Computed values

crystal	space group	case	theory	result
orthorhombic RbPSe6	Pca2_1	(010) facet, Se termination above Se and 2 Se	r2SCAN+rVV10	vertical relaxation of surface selenium (negative towards the centre of the slab) -0.07 Å
trigonal BaMgNiF6	P-31c	(10-10) facet, Ni (out of MgNi) termination above a half layer of F, a half layer of F, Mg (out of MgNi) and Ba2F4	r2SCAN+U	vertical relaxation of surface nickel (negative towards the centre of the slab) -0.29 Å
monoclinic GeNTe	C2/m	(11-1) facet, Te termination above Ge	r2SCAN+rVV10	vertical relaxation of surface tellurium (negative towards the centre of the slab) 0.02 Å
monoclinic Sr5CaSe6	C2/m	(010) facet, Sr2Se2 termination above SrCaSe2	r2SCAN+rVV10	vertical relaxation of surface selenium (negative towards the centre of the slab) 0.01 Å; vertical relaxation of surface strontium (negative towards the centre of the slab) -0.16 Å
triclinic ScPSe2S2	P-1	(010) facet, Se termination above S	r2SCAN+rVV10	vertical relaxation of surface selenium (negative towards the centre of the slab) 0.06 Å
A15 V3Sb	-	(100) facet, a half layer of V termination above V2Sb	DFT-r2SCAN	vertical relaxation of surface vanadium (negative towards the centre of the slab) -0.28 Å
B2 TiPt	Pm-3m	(310) surface, ending in TiPt over TiPt	DFT-r2SCAN	vertical relaxation of surface titanium (negative towards the centre of the slab) -0.42 Å; vertical relaxation of surface platinum (negative towards the centre of the slab) 0.04 Å
orthorhombic Ag2HgSnSe4	Pmn2_1	(110) facet, HgSe termination above AgSe	r2SCAN+rVV10	vertical relaxation of surface mercury (negative towards the centre of the slab) -0.70 Å; vertical relaxation of surface selenium (negative towards the centre of the slab) 0.10 Å
Sr2GeSe2S2	Ama2	(010) surface, ending in half a plane of Sr over S	r2SCAN+rVV10	vertical relaxation of surface strontium (negative towards the centre of the slab) -0.49 Å
rhombohedral FeTi2(PO4)3	R-3c	(01-12) facet, a half layer of Fe termination above O	DFT-r2SCAN	vertical relaxation of surface iron (negative towards the centre of the slab) -0.77 Å
Cs2PSe5	P-1	(001) surface, ending in Se over Cs	r2SCAN+rVV10	vertical relaxation of surface selenium (negative towards the centre of the slab) -0.53 Å
orthorhombic distrontium cerate (Sr2CeO4)	Pbam	(010) facet, O termination above Sr	DFT-r2SCAN	vertical relaxation of surface oxygen (negative towards the centre of the slab) -0.16 Å
rhombohedral ordered Sn0.25Ge0.75Te	R3m	(11-20) facet, a half layer of Ge2Te2 termination above SnGeTe2	r2SCAN+rVV10	vertical relaxation of surface germanium (negative towards the centre of the slab) -0.39 Å; vertical relaxation of surface tellurium (negative towards the centre of the slab) -0.09 Å
L12 triiron aluminide	-	(111) facet, Fe3Al termination above Fe3Al	DFT-r2SCAN	vertical relaxation of surface aluminum (negative towards the centre of the slab) 0.23 Å; vertical relaxation of surface iron (negative towards the centre of the slab) -0.07 Å
LaPO4	P21/c	(010) surface, ending in O over O and LaPO	DFT-r2SCAN	vertical relaxation of surface oxygen (negative towards the centre of the slab) -0.10 Å
triclinic Cu4Mo5O17	P-1	(1-10) facet, O termination above Cu, O and 2 O	DFT-r2SCAN	vertical relaxation of surface oxygen (negative towards the centre of the slab) 0.04 Å
SrIn4	C2/m	(010) surface, ending in SrIn4 over SrIn4	DFT-r2SCAN	vertical relaxation of surface strontium (negative towards the centre of the slab) -0.13 Å
tetragonal BaRh2B2	I4/mmm	(103) facet, Rh termination above B	DFT-r2SCAN	vertical relaxation of surface rhodium (negative towards the centre of the slab) -0.26 Å
ThCr2Si2-type BaRh2As2	I4/mmm	(101) surface, ending in half a plane of Ba over Rh	DFT-r2SCAN	vertical relaxation of surface barium (negative towards the centre of the slab) 0.14 Å
δ-dinickel silicide	-	(001) facet, Ni termination above Si	DFT-r2SCAN	vertical relaxation of surface nickel (negative towards the centre of the slab) -0.15 Å
orthorhombic SmAsS	Pnma	(010) facet, SmAsS termination above SmAsS	DFT-r2SCAN	vertical relaxation of surface samarium (negative towards the centre of the slab) -0.28 Å; vertical relaxation of surface arsenic (negative towards the centre of the slab) 0.00 Å; vertical relaxation of surface sulfur (negative towards the centre of the slab) 0.15 Å
Lu3SnC	Pm-3m	(111) surface, ending in half a plane of C over Lu3Sn	DFT-r2SCAN	vertical relaxation of surface carbon (negative towards the centre of the slab) -0.29 Å
La2NiBi	Pnma	(001) surface, ending in La over Bi	r2SCAN+rVV10	vertical relaxation of surface lanthanum (negative towards the centre of the slab) -0.09 Å
hexagonal Ba3Co(CN)3	P6_3/m	(10-10) facet, N termination above Ba	DFT-r2SCAN	vertical relaxation of surface nitrogen (negative towards the centre of the slab) -0.09 Å
C15 CaPt2	Fd-3m	(110) facet, a half layer of Pt termination above CaPt	DFT-r2SCAN	vertical relaxation of surface platinum (negative towards the centre of the slab) -0.19 Å
tetragonal titanium diantimonide (TiSb2)	I4/mcm	(101) facet, Sb termination above Ti	DFT-r2SCAN	vertical relaxation of surface antimony (negative towards the centre of the slab) -0.02 Å
BaAg6F12	R-3m	(0001) surface, ending in BaAg6F12 over BaAg6F12	DFT-r2SCAN	vertical relaxation of surface barium (negative towards the centre of the slab) -0.15 Å
tetragonal MgNiO2	I4_1/amd	(101) facet, NiO termination above MgO	r2SCAN+U	vertical relaxation of surface oxygen (negative towards the centre of the slab) -0.03 Å; vertical relaxation of surface nickel (negative towards the centre of the slab) -0.08 Å
triclinic Ba2Zn2B6O13	P-1	(001) facet, Zn termination above 2 O	DFT-r2SCAN	vertical relaxation of surface zinc (negative towards the centre of the slab) -0.40 Å
B1 titanium carbide	-	(111) facet, a half layer of Ti termination above C	DFT-r2SCAN	vertical relaxation of surface titanium (negative towards the centre of the slab) -0.26 Å
LiGdCl4	I41/a	(112) surface, ending in half a plane of Cl over Cl, half a plane of Cl and Cl	DFT-r2SCAN	vertical relaxation of surface chlorine (negative towards the centre of the slab) -0.74 Å
monoclinic SrTi(PO4)2	C2/c	(311) facet, a half layer of O termination above a half layer of O and O	DFT-r2SCAN	vertical relaxation of surface oxygen (negative towards the centre of the slab) -0.17 Å